Calculated properties

crystal, space group, system, functional, remark, theoretical lowest direct band-gap energy E_dir [eV], lab value
CdInGaO4, Imma, -, DFT (LDA), -, 0.859, -
titanium tetrabromide, C2/c, -, DFT-HSE06, -, 2.830, -
InGaO3, Cm, "+3.6% biaxial strain in the (001) plane, other dimensions held", DFT-PBEsol, -, 0.909, "unstrained InGaO3 (β-Ga2O3 type, C2/m): band gap 3.3 eV (approximate)"
ZrSiC2, P3m1, at 9 GPa, DFT-PBEsol, doubtful: the gap is so narrow that the bands may be crossed or inverted, 0.216, -
Y2AlBN4, Cm, at 5 GPa, GLLB-SC, -, 4.174, -
GaAl2AsSb2, Imm2, at 6 GPa, HSE06@PBE, -, 1.508, -
Sc2In3AlN6, Amm2, -, MS2, -, 1.735, -
InGaSeTe, P-6m2, -, r²SCAN+D3(BJ), -, 0.660, -
hexagonal GeSb4Te7, P-3m1, -2% biaxial strain in the (0001) plane, PBE0@PBE, "doubtful: the step to a band edge, which was taken from another method's bands, may not hold here", 0.857, -
ordered Sn0.5Si0.5C, P-4m2, "+1% biaxial strain in the (100) plane, other dimensions held", HSE06@PBE, -, 2.777, -
ordered Hf0.5Zr0.5O2, Pc, -1% biaxial strain in the (001) plane, HSE06@PBE, -, 6.221, -
NaLi2H3, P-3m1, "+2% uniaxial strain along [11-20], other dimensions held", GW (G₀W₀@PBE), -, 5.849, -